Simulation summary

1. interstitial H near the interface of amorphous Al2O3 on ZnO(11-20), 2.7 Å into the amorphous Al2O3 from interface 1, bonded to 1 O at charge +1, bonded to 2 Al at charge -1, Fermi level at the VBM of ZnO, against H2 molecules: DFT (r2SCAN) (remark: one site in one model; not checked against measurements) ΔH_f (q = -1) 2.80 eV